Calculated properties

1. YRhBi (Pnma): r2SCAN magnetic moment 0.00 μB per atom
2. CeMg3Al5 (Imma): PBE magnetic moment 0.00 μB per atom
3. SrMnN2 (No. 122): PBEsol magnetic moment 0.00 μB per atom
4. La2InGa2 (No. 55): r2SCAN magnetic moment 0.00 μB per atom
5. K3Cr4F12 (Amm2): r2SCAN+U magnetic moment 0.79 μB per atom
6. vanadium-gallium (V3Ga) (No. 225): r2SCAN magnetic moment 0.00 μB per atom
7. YAuTe2 (No. 58): r2SCAN+rVV10 magnetic moment 0.00 μB per atom
8. NiMn2O4 (P4122): r2SCAN magnetic moment 0.86 μB per atom [measured: NiMn2O4 (phase not stated): saturation moment per atom 0.05 μB (4.2 K, cation distribution parameter y = 0.74)]